First-principles data

According to ωB97M-V//r2SCAN+rVV10, hexafluorobutadiene adsorbed on bare monoclinic HfO2(001) (coverage 0.95 per nm², reacted: split into C4F4 (on Hf and O) and 2 × F (on Hf), 2 C-F bonds opened) (remark: not checked against measurements; the surface is metastable, as it has a lower form; other products may be lower) has an energy change on reactive adsorption of the gas-phase molecule (negative if exothermic) of -6.03 eV.

At the rev-vdW-DF2//r2SCAN+rVV10 level, C2H4 on a Ge(100)-(2×1) slab whose dimer atoms each carry one Cl (coverage 0.78 per nm², reacted: 2 of its C on 1 Ge, inserted into a surface bond, and in the surface 1 Ge-Ge bond opened) (remark: not checked against measurements; other products may be lower) shows an energy change on reactive adsorption of the gas-phase molecule (negative if exothermic) of -0.56 eV.

At the RPBE-D3//r2SCAN+rVV10 level, B2H6 adsorbed on hydroxylated wurtzite ZnO(0001), with 5.6 bridging OH per nm² (coverage 0.92 per nm², reacted: 1 of its B on 1 O, 1 of its H on 1 Zn, rearranged, and in the adsorbate 1 B-H bond opened, and in the surface 4 Zn-O bonds opened) (remark: not checked against measurements; the slab has an unscreened polarization field; other products may be lower) shows an energy change on reactive adsorption of the gas-phase molecule (negative if exothermic) of -1.63 eV.